First-principles data

Compound  Symmetry  Theory  Result
ScInSi₂O₇  C2  PBEsol  electron effective mass 0.52 m0
AgCuIn₂Se₄  C2  PBEsol  mean atomic volume 26.3 Å³/atom